Calculated properties

Q: What does LDA on r2SCAN+rVV10 geometries give for a ferroelectric o-phase (Pca21) HfO2 (001) layer between two grounded Mo (110) contacts (8 cation planes thick, bcc Mo strained to fit the film, abrupt single-domain model, polarization counted from cubic fluorite, with 1/2 O removed and 1/2 N added for each outermost cation at its top interface, polarized away from the top interface) (remark: not checked against measurements; includes any change in the interface's reconstruction)?
A: The energy change from the stoichiometric interface (relative to O2 and N2 at 0 K, uncorrected) is 2.04 eV per O replaced.